DFT results

## amorphous phase of In-Ga-Zn-O with 2:1:1 cation stoichiometry, O atom (bonded to 3 In; 3.86 Å from the defect) at interstitial H (charge +1; as a hydroxyl; nearest metals In at 2.7 Å, In at 2.7 Å, In at 2.8 Å, In at 3.2 Å and Ga at 3.4 Å)
r2SCAN meta-GGA results
remark: not checked against measurements; a learned potential made the glass; without the cell's charged background, about 0.2 eV higher per unit of positive charge; with the core hole its sign may differ
initial-state O 1s binding-energy shift (relative to its element's mean in the defect-free film): -0.40 eV
initial-state O 1s binding-energy shift (relative to the same atom without the defect): 0.10 eV

## RuO2-capped hcp Ru(10-11) with a thin, melt-quenched cap, layer areal density 43 atoms nm⁻², mean over 2 realizations, cleaved with the outermost plane 0.34 Å above the second, in-plane cell area 105 Å²
r2SCAN meta-GGA results
remark: a learned potential made the layer
mean Ru-O bond length between added atoms and the substrate: 2.04 Å
mean Ru-Ru bond length between added atoms and the substrate: 2.96 Å

## gas-phase reaction SiH2(NMe2)2 → Si(NMe2)2 + H2
transition-state theory on ωB97M(2)//PBE0-D3(BJ) results
remark: not checked against measurements
log10 of the high-pressure rate constant in s⁻¹ (200 °C): -20.8
log10 of the high-pressure rate constant in s⁻¹ (300 °C): -14.8
log10 of the high-pressure rate constant in s⁻¹ (400 °C): -10.5

## free pair of neutral indium and rhenium atoms, lowest-lying state found, measured from the free-atom dissociation limit
scalar-relativistic MP2 results
remark: not checked against measurements; lacks spin-orbit coupling, which matters here
interaction energy (1.1 Å apart): 182.2 eV
interaction energy (1.2 Å apart): 119.3 eV
interaction energy (1.3 Å apart): 78.71 eV
interaction energy (1.4 Å apart): 52.37 eV
interaction energy (1.5 Å apart): 35.40 eV
interaction energy (1.6 Å apart): 23.31 eV

## bare (001) surface of the monoclinic polymorph of HfO2, ordered monolayer of the amine C8H19N (R-NH2 → RNH2*, R = octyl)
BEEF-vdW on rev-vdW-DF2 geometries results
remark: not checked against measurements; a small difference, which magnifies errors; at one density or more, includes a rearrangement of the surface
reaction energy per added molecule (on going from 2.53 to 3.79 per nm², negative if favourable): -1.2 eV

## interstitial O in amorphous Ga2O3, at a site where it rests at charge 0 as a peroxide ion, with O bonded to Ga at 1.95 Å, Ga at 2.10 Å, and O bonded to Ga at 1.93 Å, Ga at 2.01 Å, Fermi level at the conduction band minimum, against ½O2
DD-PBE0 results
remark: a learned potential made the glass; not checked against measurements, and a related check on crystals missed; a single hole may be bound too weakly; one site in one model
formation energy (charge -1): -1.24 eV

## amorphous SiO2 surface bearing 4.1 OH groups per nm², reaction [CH3O3S]* + HfCp(NMe2)3 → NMe2* + [CH3O3S]Hf(C5H5)(NMe2)2 (HfCp(NMe2)3 = (cyclopentadienyl)tris(dimethylamido)hafnium) at a full inhibitor layer of methanesulfonic acid (bound by MeSO3H + OH* → CH3SO3* + H2O; 3.4 per nm²), lateral cell area 1.45 nm², under 10 Pa of gas
transition-state theory on HSE06-D3(BJ)//r2SCAN+rVV10 results
remark: not checked against measurements; an unconfirmed saddle; one patch of a glass that a learned potential made; the slab has a lower form; with estimated vibrations
log10 of the net rate per site in s⁻¹, ignoring competing reactions (150 °C): -14.2
log10 of the net rate per site in s⁻¹, ignoring competing reactions (250 °C): -12.5
log10 of the net rate per site in s⁻¹, ignoring competing reactions (350 °C): -11.3

## the Σ35 (513)[11-2] symmetric tilt grain boundary in fcc Au
r2SCAN meta-GGA results
radius of the largest interstitial hole, to the nearest nucleus: 2.27 Å

## amorphous In-Ga oxide (In:Ga = 3:1), Ga atom (neighbours O at 1.83, 1.84 and 1.88 Å; nearest metal In at 3.14 Å; 1.79 Å from the defect) with the most spin in its sphere at an O vacancy (charge +1; the missing O was bonded to 2 In and 1 Ga; nearest metals Ga at 1.8 Å, In at 2.1 Å, In at 2.7 Å, In at 2.9 Å and In at 3.7 Å)
r2SCAN meta-GGA results
remark: not checked against measurements; a learned potential made the glass; this method's Ga and In couplings were 30 to 70% too small in two measured radicals; the isotropic part lacks core polarization; this form is never the stable one in HSE06
isotropic ⁶⁹Ga hyperfine coupling: 1781 MHz
principal ⁶⁹Ga hyperfine value (smallest in size): 1713 MHz
principal ⁶⁹Ga hyperfine value (middle in size): 1715 MHz
principal ⁶⁹Ga hyperfine value (largest in size): 1915 MHz

## a-InGaZnO4, O atom (neighbours Zn at 1.95 Å (which has 4 O), Ga at 1.96 Å (5 O), Zn at 2.05 Å (5 O), In at 2.13 Å (5 O); 2.54 Å from the defect) at interstitial H (charge -1; as H on metal; nearest metals Zn at 1.7 Å, In at 1.8 Å, Ga at 2.9 Å, Zn at 3.0 Å and In at 3.2 Å)
r2SCAN meta-GGA results
remark: such values missed their lab check; a learned potential made the glass; usually not the lowest form at this charge; includes a lasting rearrangement of the glass
quadrupole coupling C_Q of ¹⁷O: 2.00 MHz
field-gradient asymmetry η: 0.47

## clean NiAl(110) surface, surface Ni atom (bonded to 6 Al and 4 Ni, and to S of the adsorbate; level with the adsorbate-free surface's top heavy atom) beside intact adsorbed EtSH, areal coverage of 1.08 per square nanometer
r2SCAN+rVV10 results
shortest bond length Ni-Al: 2.50 Å
longest bond length Ni-Al: 2.54 Å
shortest bond length Ni-Ni: 2.90 Å
longest bond length Ni-Ni: 2.95 Å
bond length Ni-S (to the adsorbate): 2.23 Å

## polar dissociation of an isolated MoF3(NH2) molecule to MoF3⁺ and NH2⁻ by electron impact
r2SCAN-D4//ωB97X-D3(BJ) results
remark: not checked against measurements
thermochemical threshold energy at 0 K: 11.72 eV